{"compound": "amorphous indium gallium oxide with an atomic In:Ga ratio of 3:1", "system": "O atom (neighbours Ga at 1.94 Å (which has 5 O), In at 2.05 Å (6 O), In at 2.09 Å (6 O)), defect-free, quenched sample 7, 1 eV broadening, energy scale calibrated to ZnO's measured peak", "method": "LAK with a full core hole on r2SCAN geometries", "remark": "such values missed their lab check; a learned potential made the glass", "O K-edge XANES onset energy at σ = 0.25 Mb [eV]": 531.53, "intensity-weighted mean energy of the O K-edge absorption (528–548 eV) [eV]": 538.56, "energy of the 1st of 3 peaks in the oxygen K-edge X-ray absorption spectrum [eV]": 533.6, "photon energy of O K-edge absorption peak 2 of 3 [eV]": 537.7, "E_peak (O K-edge absorption, peak 3 of 3) [eV]": 540.9}
{"compound": "amorphous gallium zinc oxide with an atomic Ga:Zn ratio of 5:1", "system": "O atom (neighbours Ga at 1.83 Å (which has 4 O), Ga at 1.84 Å (4 O)), defect-free, quenched sample 3, 1 eV broadening, energy scale calibrated to ZnO's measured peak", "method": "LAK with a full core hole on r2SCAN geometries", "remark": "such values missed their lab check; a learned potential made the glass", "O K-edge XANES onset energy at σ = 0.25 Mb [eV]": 532.33, "intensity-weighted mean energy of the O K-edge absorption (528–548 eV) [eV]": 538.06, "energy of the 1st of 3 peaks in the oxygen K-edge X-ray absorption spectrum [eV]": 534.2, "photon energy of O K-edge absorption peak 2 of 3 [eV]": 537.6, "E_peak (O K-edge absorption, peak 3 of 3) [eV]": 542.3}
{"compound": "amorphous indium gallium zinc oxide with an atomic ratio of In:Ga:Zn = 2:1:2", "system": "O atom (neighbours Ga at 1.91 Å (which has 5 O), Zn at 1.97 Å (4 O), Zn at 2.01 Å (5 O), Zn at 2.06 Å (4 O)), defect-free, quenched sample 5, 1 eV broadening, energy scale calibrated to ZnO's measured peak", "method": "LAK with a full core hole on r2SCAN geometries", "remark": "such values missed their lab check; a learned potential made the glass", "O K-edge XANES onset energy at σ = 0.25 Mb [eV]": 532.53, "intensity-weighted mean energy of the O K-edge absorption (528–548 eV) [eV]": 538.85, "energy of the 1st of 3 peaks in the oxygen K-edge X-ray absorption spectrum [eV]": 534.3, "photon energy of O K-edge absorption peak 2 of 3 [eV]": 539.8, "E_peak (O K-edge absorption, peak 3 of 3) [eV]": 544.2}
{"compound": "amorphous indium zinc oxide with an atomic In:Zn ratio of 1:1", "system": "O atom (neighbours In at 2.08 Å (which has 6 O), In at 2.11 Å (6 O), In at 2.16 Å (5 O)), defect-free, quenched sample 7, 1 eV broadening, energy scale calibrated to ZnO's measured peak", "method": "r2SCAN with a full core hole", "remark": "such values missed their lab check; a learned potential made the glass", "O K-edge XANES onset energy at σ = 0.25 Mb [eV]": 531.05, "intensity-weighted mean energy of the O K-edge absorption (528–548 eV) [eV]": 538.11, "energy of the 1st of 5 peaks in the oxygen K-edge X-ray absorption spectrum [eV]": 532.3, "photon energy of O K-edge absorption peak 2 of 5 [eV]": 534.2, "E_peak (O K-edge absorption, peak 3 of 5) [eV]": 536.6, "location of the 4th of 5 maxima in the O K-edge absorption cross-section [eV]": 539.5}
{"compound": "amorphous indium gallium zinc oxide with an atomic ratio of In:Ga:Zn = 3:1:1", "system": "O atom (neighbours Zn at 2.07 Å (which has 4 O), In at 2.10 Å (5 O), In at 2.27 Å (4 O), In at 2.29 Å (6 O); 1.7 Å from the defect) at an O vacancy (charge +2; the missing O was bonded to 2 In and 2 Zn; nearest metals In at 2.0 Å, In at 2.2 Å, Zn at 2.6 Å, Zn at 2.9 Å and Zn at 3.1 Å), 1 eV broadening, energy scale calibrated to ZnO's measured peak", "method": "r2SCAN with half a core hole", "remark": "such values missed their lab check; a learned potential made the glass; includes a lasting rearrangement of the glass", "O K-edge XANES onset energy at σ = 0.25 Mb [eV]": 530.84, "intensity-weighted mean energy of the O K-edge absorption (528–548 eV) [eV]": 538.25, "energy of the 1st of 3 peaks in the oxygen K-edge X-ray absorption spectrum [eV]": 532.9, "photon energy of O K-edge absorption peak 2 of 3 [eV]": 535.6, "E_peak (O K-edge absorption, peak 3 of 3) [eV]": 544.4}
{"compound": "amorphous InGaZnO4 of low density (5.24 g/cm³)", "system": "O atom (neighbours Ga at 1.80 Å (which has 4 O), In at 2.06 Å (5 O), Zn at 2.19 Å (5 O)), defect-free, quenched sample 5, 1 eV broadening, energy scale calibrated to ZnO's measured peak", "method": "LAK with a full core hole on r2SCAN geometries", "remark": "such values missed their lab check; a learned potential made the glass", "O K-edge XANES onset energy at σ = 0.25 Mb [eV]": 531.38, "intensity-weighted mean energy of the O K-edge absorption (528–548 eV) [eV]": 538.43, "energy of the 1st of 3 peaks in the oxygen K-edge X-ray absorption spectrum [eV]": 533.6, "photon energy of O K-edge absorption peak 2 of 3 [eV]": 537.2, "E_peak (O K-edge absorption, peak 3 of 3) [eV]": 543.6}
{"compound": "amorphous indium gallium zinc oxide with an atomic ratio of In:Ga:Zn = 1:4:1", "system": "O atom (neighbours Ga at 1.83 Å (which has 4 O), Ga at 1.88 Å (5 O), In at 2.14 Å (5 O)), defect-free, quenched sample 2, 1 eV broadening, energy scale calibrated to ZnO's measured peak", "method": "r2SCAN with a full core hole", "remark": "such values missed their lab check; a learned potential made the glass", "O K-edge XANES onset energy at σ = 0.25 Mb [eV]": 532.28, "intensity-weighted mean energy of the O K-edge absorption (528–548 eV) [eV]": 538.80, "energy of the 1st of 5 peaks in the oxygen K-edge X-ray absorption spectrum [eV]": 533.7, "photon energy of O K-edge absorption peak 2 of 5 [eV]": 537.0, "E_peak (O K-edge absorption, peak 3 of 5) [eV]": 539.2, "location of the 4th of 5 maxima in the O K-edge absorption cross-section [eV]": 543.0}
{"compound": "a-Ga2O3", "system": "O atom (neighbours Ga at 1.81 Å (which has 4 O), Ga at 1.86 Å (5 O), Ga at 2.08 Å (4 O); 2.18 Å from the defect) at an O vacancy (charge 0; the missing O was bonded to 3 Ga; nearest metals Ga at 1.4 Å, Ga at 1.7 Å, Ga at 2.3 Å, Ga at 3.0 Å and Ga at 3.6 Å), 1 eV broadening, energy scale calibrated to ZnO's measured peak", "method": "r2SCAN with half a core hole", "remark": "such values missed their lab check; a learned potential made the glass", "O K-edge XANES onset energy at σ = 0.25 Mb [eV]": 532.04, "intensity-weighted mean energy of the O K-edge absorption (528–548 eV) [eV]": 539.18, "energy of the 1st of 3 peaks in the oxygen K-edge X-ray absorption spectrum [eV]": 535.2, "photon energy of O K-edge absorption peak 2 of 3 [eV]": 538.7, "E_peak (O K-edge absorption, peak 3 of 3) [eV]": 545.2}